Computed values

compound; space group; functional; remark; result
Ir4Rh5; I4/mmm, no. 139; r²SCAN; -; "shear modulus G 196 GPa; Young's modulus E 489 GPa; ν 0.25; density 17 g/cm³; bulk modulus 324 GPa; universal anisotropy index (5G_V/G_R + K_V/K_R − 6) 0.19"
Pb4RaK2; C2/c, no. 15; r²SCAN; -; "radium 6d density of states at the Fermi energy per eV per radium atom 0.12; lead 6s density of states at the Fermi energy per eV per lead atom 0.022; lead 6p density of states at the Fermi energy per eV per lead atom 0.20"
CoNi2AuN; P4/mmm; r²SCAN; -; "unscreened Drude ħω_p 3.55 eV; smallest principal value of unscreened ħω_p 3.13 eV; fraction of incident sunlight absorbed by an opaque specimen 48 %; visible light transmittance of a 10 nm film 31 %; hyperbolic window width 0.00 eV; mean imaginary dielectric constant ε₂ due to interband transitions at wavelengths of 800 to 2500 nm 27"
BeMo3TaB3; Amm2, no. 38; r²SCAN; -; "magnitude of the Be quadrupole coupling constant 0.099 MHz; highest Be NQR frequency 0.055 MHz"
PbTl2Cs; P2_1/m, no. 11; r²SCAN; -; "closest Tl–Pb contact distance 3.25 Å; closest Cs–Tl contact distance 3.89 Å"
La8ScIn2; Immm; r²SCAN; -; cell volume per atom 34.3 A^3/atom
PdLaSb; P6_3/mmc, no. 194; r2SCAN+rVV10; -; cell volume per atom 25.2 A^3/atom
SrBa3Si8O8N8; P1, no. 1; r²SCAN; -; "shear modulus G 50.0 GPa; Young's modulus E 125 GPa; ν 0.26; density 4.23 g/cm³; bulk modulus 80.5 GPa; universal anisotropy index (5G_V/G_R + K_V/K_R − 6) 3.0"
Ti3HfAs4; P3m1, no. 156; r²SCAN; -; DOS at E_F 0.43 per eV per atom
Pt7ZnGe2; I4/mmm; r²SCAN; -; "ε_2^inter(3 eV) 12; ε_2^inter(5 eV) 6.4"
Al2PdZr; Pnma, no. 62; r²SCAN; -; "reflectivity at 450 nm 54 %; reflectivity at 550 nm 56 %; reflectivity at 633 nm 58 %; reflectivity at 650 nm 59 %"
CrSi2-type vanadium digermanide; -; r²SCAN; -; K_0 145 GPa
U3Tl2Te6; C2/m, no. 12; r2SCAN+rVV10; -; "thallium 6s occupation number per atom 1.9; normalized first moment of the occupied Tl 6s projected density of states about E_F -5.23 eV; thallium 6p occupation number per atom 1.0; uranium 6d occupation number per atom 2.3; uranium 5f occupation number per atom 3.0; normalized first moment of the occupied U 5f projected density of states about E_F -0.66 eV"
Pd4B; C2/c, no. 15; r²SCAN; -; closest Pd–B contact distance 2.03 Å
NbNiRhIn; F-43m; r²SCAN; -; "plasma frequency ω_p 2.47 eV; root mean square (RMS) electron velocity on the Fermi surface 2.18 ×10⁵ m/s; product of resistivity and mean free path 18.6 ×10⁻¹⁶ Ω m²; transport spin polarization -69 %"
Ni4ZrHf2As4; Pm, no. 6; r²SCAN; -; K_0 148 GPa
Cs2NiSF6; I4/mmm; r2SCAN+U; -; "electron DOS effective mass 6.6 m₀; effective conduction band density of states (300 K) 4.3e+20 cm⁻³; energy of the next same-spin conduction band above the lowest conduction band 0.11 eV; hole eff. mass 31 m₀; density of states effective mass of holes 29 m₀; N_v at 300 K 4e+21 cm⁻³"
SnMoV2; P4/mmm, no. 123; r²SCAN; -; "unscreened Drude ħω_p 3.63 eV; position of the lowest plasmon resonance 19.43 eV; fraction of incident sunlight absorbed by an opaque specimen 43 %; visible light transmittance of a 10 nm film 15 %; hyperbolic window width 0.00 eV; mean imaginary dielectric constant ε₂ due to interband transitions at wavelengths of 800 to 2500 nm 36"
Zn4PdLa2Si3; P-4m2, no. 115; r²SCAN; -; mean imaginary dielectric constant ε₂ due to interband transitions at wavelengths of 800 to 2500 nm 27
RhCo2Si2; P4/mbm, no. 127; r²SCAN; -; "Bader partial charge averaged over Co sites -0.36 e; Bader partial charge averaged over Rh sites -0.38 e; Bader partial charge averaged over Si sites 0.55 e"
Pd2ScSb; Pmmn, no. 59; HSE06; -; bandgap calculated with spin–orbit coupling (SOC) 0.00 eV
Zr6MoRu5; Cmmm; r²SCAN; -; "real dielectric function ε_1(633 nm) 8.1; imaginary part of the dielectric constant at a wavelength of 633 nm 27"
FeCr2O10N; C2/m, no. 12; r2SCAN+U+rVV10; -; "closest N–O contact distance 1.12 Å; closest Cr–O contact distance 1.59 Å; closest Fe–O contact distance 2.00 Å"
SnZnCo; Cmcm, no. 63; r²SCAN; -; mean Co spin moment together with the spin it induces in its surroundings 0.72 Bohr magnetons
MoScBa2O6; I4/mmm, no. 139; r2SCAN+U; -; "m_e* (∥ ab) 1.1 m₀; conduction-band effective mass along c 0.56 m₀"
RhTaZr2; P4/mmm, no. 123; r²SCAN; -; "unscreened Drude ħω_p 4.75 eV; smallest principal value of unscreened ħω_p 3.36 eV; position of the lowest plasmon resonance 12.88 eV; −ε_1/ε_2 at 633 nm 0.28; fraction of incident sunlight absorbed by an opaque specimen 36 %; visible light transmittance of a 10 nm film 25 %"
Ga2Cu2MgCa; P-3m1, no. 164; r²SCAN; -; "Bader partial charge averaged over Ca sites 1.41 e; Bader partial charge averaged over Mg sites 1.59 e; Bader partial charge averaged over Cu sites -0.84 e; Bader partial charge averaged over Ga sites -0.66 e"
IrZnSrO5; C2/c, no. 15; r2SCAN shifted to the HSE06 gap; -; "n(589 nm) at 51° from the a axis 3.65; refractive index for 589 nm light polarised parallel to the b-axis 3.71; refractive index n for 589 nm light polarised at 30° to the c axis 4.35"
PaCs4O5; P-1, no. 2; r²SCAN; -; "distance to the convex hull 4 meV atom⁻¹; cohesive energy per atom 4.59 eV per atom; density 5.85 g/cm³; spin-orbit-corrected formation energy per atom -2.292 eV per atom"
Ga5Au13; Pm, no. 6; r²SCAN; -; formation energy per atom -0.07 eV per atom
In2Sr4Ba; R-3m, no. 166; r²SCAN; metallic, and in good metals electrons carry most of the heat; "bulk modulus divided by modulus of rigidity 1.79; speed of longitudinal sound waves 2.99 km/s; shear sound velocity 1.69 km/s; v_m 1.88 km/s; T_D 161 K; lower limit of lattice thermal conductivity 0.29 W/m·K"
SrPdAu2; R-3m; r²SCAN; -; "strontium 4d density of states at the Fermi energy per eV per strontium atom 0.27; palladium 4d density of states at the Fermi energy per eV per palladium atom 0.18; gold 5d density of states at the Fermi energy per eV per gold atom 0.072"